{"formula": "L12 YAl3", "sg": "Pm-3m", "xc": "DFT (r2SCAN)", "DOS near E_F (about ±0.2 eV) [states/eV per atom]": 0.277, "mean Fermi velocity ⟨v_F⟩ [10⁵ m/s]": 8.927, "polycrystalline shear modulus in the Voigt-Reuss-Hill approximation [GPa]": 69.22, "Young's modulus (Voigt–Reuss–Hill average) [GPa]": 162.1, "c11 [GPa]": 172.2, "c12 [GPa]": 37.10}
{"formula": "GaAgGeSe₄", "sg": "I4̄", "xc": "DFT (PBEsol)", "remark": "doubtful", "ε(0)": 12.4}
{"formula": "LuInNb2O8", "sg": "Cm", "xc": "SevenNet-l3i5 (machine-learned potential)", "bulk modulus K [GPa]": 141}
{"formula": "Ru₂YGeAs", "sg": "I4mm", "xc": "hybrid DFT (HSE06)", "DOS near E_F (about ±0.2 eV) [states/eV per atom]": 0.280, "polycrystalline shear modulus in the Voigt-Reuss-Hill approximation [GPa]": 86.53, "Young's modulus (Voigt–Reuss–Hill average) [GPa]": 219.3, "c11 [GPa]": 285.2, "c12 [GPa]": 107.8, "c13 [GPa]": 94.53}
{"formula": "Sn₂NiRuTa₂", "sg": "I4̄2d", "xc": "MACE-MPA-0 (machine-learned potential)", "c44 [GPa]": 49.44, "polycrystalline Poisson's ratio ν (Hill average)": 0.361, "longitudinal acoustic velocity (polycrystalline average) [km s⁻¹]": 4.819, "transverse elastic wave velocity in the polycrystal [km s⁻¹]": 2.247, "elastic Debye temperature θ_D [K]": 283.4}
{"formula": "CaMg₃O₄", "sg": "Pmmm", "xc": "DFT-LDA", "atomic volume [A^3/atom]": 10.1}
{"formula": "PtSnZr₂Se₈", "sg": "P3m1", "xc": "rVV10", "bulk modulus K [GPa]": 38}
{"formula": "SnAu₈Si", "sg": "P4̄2m", "xc": "DFT (r2SCAN)", "formation energy [eV/atom]": 0.04}
{"formula": "SnNaKF₆", "sg": "P312", "xc": "SevenNet-0 (machine-learned potential)", "bulk modulus K [GPa]": 22}
{"formula": "Cd₃BeTe₄", "sg": "I4̄2m", "xc": "DFT (PBEsol)", "c33 [GPa]": 60.18, "c44 [GPa]": 24.37, "polycrystalline Poisson's ratio ν (Hill average)": 0.324, "longitudinal acoustic velocity (polycrystalline average) [km s⁻¹]": 3.472, "transverse elastic wave velocity in the polycrystal [km s⁻¹]": 1.773, "elastic Debye temperature θ_D [K]": 189.0}
{"formula": "SnAlLa", "sg": "P6̄m2", "xc": "DFT (r2SCAN)", "softest optical mode frequency at q = 0 (negative if unstable) [cm^-1]": -60.54}
{"formula": "TiGa₂O₅", "sg": "Cmcm", "xc": "DFT (PBEsol)", "formation energy [eV/atom]": -2.35}
{"formula": "Ti2Mo2Se5Te3", "sg": "P3m1", "case": "+1% biaxial strain in the (0001) plane", "xc": "r²SCAN+rVV10", "perpendicular strain ε_⊥ along the (0001) normal [%]": -0.553}
{"formula": "PdRuAl₂", "sg": "Fm3̄m", "case": "on the lattice of Hf2RuPd", "xc": "DFT (r2SCAN)", "softest optical mode frequency at q = 0 (negative if unstable) [cm^-1]": 81.04}
{"formula": "GaZnCoAg", "sg": "F4̄3m", "xc": "MACE-MPA-0 (machine-learned potential)", "formation energy [eV/atom]": 0.04}
{"formula": "Rh₂Ti", "sg": "Cmmm", "case": "+1% biaxial strain in the (001) plane", "xc": "HISS", "atomic volume [A^3/atom]": 14.1}